Computed values

According to SCAN, zinc-blende ZnS in F4̄3m (remark: doubtful: it includes the strain energy of another functional's geometry) has an energy relative to the P63mc phase of -0.68 meV per atom.